DFT results

compound, space group, system, functional, remark, result
InGa₃SbAs₃, "P1, #1", -, GGA-PBEsol, -, E_f -0.21 eV per atom
Ni₆AgAuZn₄, "I4/mmm, #139", in the Pd₆AgAuZn₄ lattice, r2SCAN meta-GGA, -, density of states within about 0.4 eV of the Fermi energy 0.757 states/eV per atom
CoPt₂Ni, "P4/mmm, #123", -, PET-OMat-S (machine-learned potential), -, E_f -0.10 eV per atom
LuNi₅, "P6/mmm, #191", +2% [0001] uniaxial strain, PET-OMat-S (machine-learned potential), -, "strain-induced change in total energy 3.984 meV/atom; σ (uniaxial, tension positive) 4.840 GPa"
C₂₀H₁₆Br₂, "P1̄, #2", -, DSH, -, calculated energy band gap 5.57 eV
Sr2Cu2CdO2Se2, I4/mmm, on the lattice of Sr2Cu2ZnO2Se2, MACE-MPA-0 (machine-learned potential), -, G_Hill 15.55 GPa; VRH-averaged elastic modulus E 44.07 GPa; elastic stiffness c11 205.5 GPa; elastic stiffness c12 76.53 GPa; elastic stiffness c13 49.02 GPa; elastic stiffness c33 97.31 GPa
HfS₂Br₂, "C2/m, #12", -, PET-OMAD-S+D3(BJ) (machine-learned potential), -, average volume per atom 23.6 Å^3/atom
Co₅Cu₂Al₇, "Cmmm, #65", -, PET-OMat-S (machine-learned potential), -, average volume per atom 12.1 Å^3/atom
Rb₃CoH₆, "Fm3̄m, #225", -, r2SCAN meta-GGA, -, electron effective mass m* 0.73 m_0
Hf₂FeIr₃, "Cmmm, #65", +0.75% [001] uniaxial strain, N12, -, "density of states within about 0.2 eV of the Fermi energy 0.758 states/eV per atom; spin polarisation in the vicinity of the Fermi level -32.55 %; highest spin magnetic moment among all atomic sites 1.785 μ_B; strain-induced change in total energy 0.444 meV/atom; σ (uniaxial, tension positive) 1.205 GPa"
Zr₂Mo₂CrC₅, "R3m, #160", +2% [0001] uniaxial strain, r2SCAN+rVV10, -, density of states within about 0.2 eV of the Fermi energy 0.254 states/eV per atom; spin polarisation in the vicinity of the Fermi level 11.60 %; highest spin magnetic moment among all atomic sites 2.263 μ_B
Co₂V₂O₇, "C2/c, #15", -, PET-OMat-S (machine-learned potential), -, G_Hill 31.84 GPa; VRH-averaged elastic modulus E 84.27 GPa; Hill-averaged Poisson ratio 0.323; longitudinal acoustic velocity (polycrystalline average) 5.809 km s⁻¹; transverse elastic wave velocity in the polycrystal 2.969 km s⁻¹; ΘD (elastic) 412.2 K
ScInSe2, R-3m, on the lattice of DyInSe2, GGA-PBEsol, -, bulk modulus K 32 GPa
Cd2ZnSe2Te, I-4m2, -, AM05, -, electron effective mass m* 0.07 m_0
CaAgBr₄, "I4/mcm, #140", -, r2SCAN meta-GGA, -, density of states within about 0.4 eV of the Fermi energy 0.352 states/eV per atom
MgPb₃SnTe₅, "R3m, #160", "R3m ordering, 7% unlike pairs", r2SCAN meta-GGA, -, E_f -0.54 eV per atom
PdAuAg₂Ga₆, "P2, #3", -, MACE-MPA-0 (machine-learned potential), -, E_f -0.14 eV per atom
NiAgIr₃, "Cm, #8", -, GGA-PBEsol, -, E_f 0.22 eV per atom
LiInGeSe4, I-4, -, r2SCAN50, -, calculated smallest direct gap 4.889 eV
Ag₂ZnSiSSe₃, "Cm, #8", "+2.4% biaxial strain parallel to (001), zero out-of-plane strain", r2SCAN meta-GGA, -, electron effective mass m* 0.15 m_0
RaMoF₆, "R3̄m, #166", -, r2SCAN meta-GGA, -, average volume per atom 15.7 Å^3/atom
Ti₄Ge₃O, "Cmmm, #65", -, MACE-MPA-0 (machine-learned potential), doubtful: it relaxed to a cell whose proportions differ from the given one's by over 8%, E_f -0.86 eV per atom
TiFeSi₂, "Fm3̄m, #225", -, PBEsol+DMFT, -, largest screened d-shell local moment in the paramagnetic phase 0.678 μ_B; largest instantaneous d-shell magnetic moment 1.774 μ_B; quasiparticle mass enhancement 1.726
ZrNH, "P4/nmm, #129", -, B1WC, -, calculated energy band gap 0.87 eV